{"formula": "Pb2AlCo2", "sg": "P-3m1", "xc": "LDA", "theoretical band gap [eV]": 0.00}
{"formula": "Al3Ag4", "sg": "I4mm", "case": "+2.4% biaxial (001) strain at constant perpendicular cell length", "xc": "r²SCAN", "theoretical band gap [eV]": 0.00}
{"formula": "ordered Ca0.5Sr0.5TiO3", "sg": "I-42m", "case": "pressurized to 4 GPa", "xc": "GGA-PBEsol", "theoretical band gap [eV]": 2.32}
{"formula": "Pd5Ru", "sg": "C2/m", "xc": "LAK", "theoretical band gap [eV]": 0.00}
{"formula": "ordered In0.125Ga0.875Se0.625S0.375", "sg": "P3m1", "case": "-4.5% biaxial (0001) strain at constant perpendicular cell length", "xc": "HSE06+D3", "theoretical band gap [eV]": 2.24}
{"formula": "Sn8PdCoLa4", "sg": "Cm", "xc": "r²SCAN", "theoretical band gap [eV]": 0.00}
{"formula": "HfNbTaTiC4", "sg": "P-1", "case": "-0.8% biaxial strain in the (100) plane", "xc": "HSE", "theoretical band gap [eV]": 0.00}
{"formula": "InScSeTe2", "sg": "R3m", "xc": "HSE06+D3(BJ)", "theoretical band gap [eV]": 0.79}
{"formula": "AlAgMg2S4", "sg": "Fmm2", "xc": "HSE", "theoretical band gap [eV]": 3.55}
{"formula": "BaSrTl2I6", "sg": "R3", "case": "+3% uniaxial strain along [0001]", "xc": "HSE", "theoretical band gap [eV]": 4.19}
{"formula": "C4H8I4Sn", "sg": "P-421c", "case": "(110) plane strained biaxially by +1.5%", "xc": "rVV10", "theoretical band gap [eV]": 2.69}
{"formula": "SnMnTlKI6", "sg": "R3", "case": "in the TlAgMnSnI6 lattice", "xc": "r²SCAN", "theoretical band gap [eV]": 1.61}
{"formula": "Mo3Si5Ge", "sg": "C2", "xc": "HSE12", "theoretical band gap [eV]": 0.67}
{"formula": "MgZrZn", "sg": "P4/nmm", "case": "+4.5% shear strain between [100] and [001]", "xc": "GGA-PBEsol", "theoretical band gap [eV]": 0.00}
{"formula": "InAuMg2S4", "sg": "Amm2", "xc": "GGA-PBEsol", "theoretical band gap [eV]": 0.00}
{"formula": "CuFeSr2O4", "sg": "C2/m", "case": "pressurized to 4.5 GPa", "xc": "HISS", "theoretical band gap [eV]": 3.05}